Simulation summary

first intermediate in the aqueous oxidation of the Ge-Si bond of Ge(SiH3)(OH)2-SiH3 (a cluster model of SiGe) by HO2⁻, no further explicit waters, etchant at 1 mol/L, multistep oxidation; at this point: with the bond whole; B3LYP-D4/C-PCM; d(Ge–Si) for the bond to the leaving group 2.690 Å
second transition state in the aqueous oxidation of the Ge-Si bond of GeF3-SiH3 (a cluster model of SiGe) by H2O2, 3 further explicit waters, etchant at 1 mol/L, multistep oxidation; at this point: Ge-O forms, O-O breaks and H transfer; B3LYP-D4/C-PCM; d(Ge–Si) for the bond to the leaving group 4.691 Å; unsigned wavenumber of the imaginary mode 448 1/cm; d(Ge–O) of the forming bond 2.293 Å; ∠(incoming group···central atom–leaving group) 19 deg